{"compound": "H-passivated 4H-SiC(0001) with one H atom per top-layer Si", "system": "reaction Si-H* + SiMe3(NMe2) → Si-SiMe3* + HNMe2 (SiMe3(NMe2) = (dimethylamino)trimethylsilane), 0.98 nm² surface unit cell", "method": "r2SCAN+rVV10", "remark": "this method missed its lab check on barriers; on the hexagonally stacked one of this polytype's two terraces", "activation energy from the adsorbed state [eV]": 2.74, "apparent barrier (transition state vs. separated reactants) [eV]": 2.33}
{"compound": "slab model of the orthorhombic Pca21 HfO2 (110) surface (free-standing, 3 cation layers)", "system": "bare slab, polar direction along c", "method": "r2SCAN+rVV10", "remark": "not checked against measurements; it may have no barrier to the lower form; only metastable", "average cation Bader charge in cation layer 1 from the surface (averaged over both surfaces) [e]": 2.57, "average cation Bader charge in cation layer 2 from the surface (averaged over both surfaces) [e]": 2.65}
{"compound": "gas-phase reaction HfCl4(OMe2) → HfCl4 + Me2O", "method": "a collision-limit estimate on PBE0-D3(BJ)", "remark": "not checked against measurements", "log₁₀ of the upper-bound high-pressure-limit rate coefficient in s⁻¹ at 200 °C": 10.5, "log₁₀ of the upper-bound high-pressure-limit rate coefficient in s⁻¹ at 300 °C": 11.7, "log₁₀ of the upper-bound high-pressure-limit rate coefficient in s⁻¹ at 400 °C": 12.6}
{"compound": "amorphous InGaZnO4", "system": "Zn atom (with a share of the trapped electrons; neighbours O at 1.92, 2.08 and 2.19 Å; nearest metal Ga at 2.41 Å; 2.47 Å from the defect) at interstitial H (charge -1; as a hydroxyl; nearest metals Zn at 2.5 Å, Zn at 2.6 Å, In at 2.6 Å, In at 2.8 Å and Ga at 2.9 Å)", "method": "r²SCAN", "remark": "such values missed their lab check; a learned potential made the glass; metals trap two of the electrons, and in HSE06 such forms are almost never as stable as charge +1; includes a lasting rearrangement of the glass", "⁶⁷Zn quadrupolar coupling constant C_Q [MHz]": -27.8, "quadrupolar asymmetry": 0.46}